Simulation summary

r2SCAN gives zinc germanium diarsenide (ZnGeAs$_{2}$) (P-4m2, #115) a mean Zn on-site force constant of 118 N/m, a mean Ge on-site force constant of 170 N/m and a mean As on-site force constant of 168 N/m.
r2SCAN+SOC gives holes in Ba3Co(CN)3 (P63/m) (remark: The undoped crystal's own electrons and holes change the coefficient by 10 μV/K or more up to 10¹⁸ per cm³ at 600 K and up to 10¹⁹ at 900 K, and the second set's often at heavier doping and lower temperature too. Those values hang on the gap, and on giving electrons and holes the same relaxation time. r2SCAN usually makes a gap too narrow. HSE06 gives these bands a gap of 1.18 eV) a S (600 K, doping 1e+18 cm⁻³) of 697 uV/K, a S (600 K, doping 1e+19 cm⁻³) of 533 uV/K, a S (600 K, doping 1e+20 cm⁻³) of 335 uV/K and a S (600 K, doping 1e+21 cm⁻³) of 134 uV/K.
r2SCAN+SOC gives electrons as charge carriers in Sn$_{2}$IF$_{3}$ (Cmcm, #63) a S (300 K, doping 1e+18 cm⁻³) of -573 uV/K, a S (300 K, doping 1e+19 cm⁻³) of -376 uV/K, a S (300 K, doping 1e+20 cm⁻³) of -191 uV/K and a S (300 K, doping 1e+21 cm⁻³) of -66 uV/K.
HSE06 predicts that SrMgP3O2N5 (P21/c) has a high-frequency dielectric constant of 3.47, a refractive index of 1.86, an optical anisotropy Δn of 0.053, a reflectance R (hν < E$_{g}$) of 0.091 and an electronic contribution to the polarizability of 15.2 Å³ per formula unit.
r2SCAN+rVV10 predicts that TiSe5 (Cmcm) (at 600 K) has a median velocity of phonons carrying heat along the best-conducting direction of 1.7 km/s and a median τ$_{ph}$ (heat carriers, highest-κ direction) of 3.6 ps.
HSE06+SOC gives electrons in LiMoS2 (P-1) a S (600 K, doping 1e+18 cm⁻³) of -709 uV/K, a S (600 K, doping 1e+19 cm⁻³) of -511 uV/K, a S (600 K, doping 1e+20 cm⁻³) of -315 uV/K and a S (600 K, doping 1e+21 cm⁻³) of -134 uV/K.
r2SCAN+rVV10 gives CsEuSiS4 (P212121) (at 600 K) a cubic-to-harmonic force ratio in percent at classical thermal displacements of 28, a percentage contribution of four-phonon processes to the scattering of heat-carrying phonons of 17 and a tunnelling contribution as a percentage of thermal conductivity of 25.
r2SCAN+SOC predicts that mobile holes (h⁺) in CdGa$_{4}$As$_{4}$Se (R3m, #160) (remark: The undoped crystal's own electrons and holes change the coefficient by 10 μV/K or more up to 10¹⁸ per cm³ at 900 K, and the second set's often at heavier doping and lower temperature too. Those values hang on the gap, and on giving electrons and holes the same relaxation time. r2SCAN usually makes a gap too narrow. HSE06 gives these bands a gap of 1.04 eV) has a S (300 K, doping 1e+18 cm⁻³) of 368 uV/K, a S (300 K, doping 1e+19 cm⁻³) of 194 uV/K, a S (300 K, doping 1e+20 cm⁻³) of 86 uV/K and a S (300 K, doping 1e+21 cm⁻³) of 39 uV/K.
r2SCAN predicts that SrHfSi₃O₉ (P6̄c2, #188) has a static relative permittivity of 8.3.
r2SCAN+rVV10 and r2SCAN predicts that Sr3BiN (Pm-3m) has a scattering efficiency of the most intense Raman band of 0 ×10⁻⁹ per cm per sr, a Raman scattering efficiency integrated over the whole spectrum of 0 ×10⁻⁹ per cm per sr and an average electronic dielectric constant of 9.28.
r2SCAN predicts that La2HfO5 (Cmcm) (remark: without LO-TO splitting) has a highest optical phonon frequency at Γ of 668 cm-1.
r2SCAN and PBEsol+U predicts that copper iron tin sulfide (Cu$_{2}$FeSnS$_{4}$) (I-42m, #121) has a high-frequency dielectric constant of 11.7, an ionic dielectric constant of 1.67, a refractive index of 3.42, an optical anisotropy Δn of 0.079, a reflectance R (hν < E$_{g}$) of 0.300 and an electronic contribution to the polarizability of 29.4 Å³ per formula unit.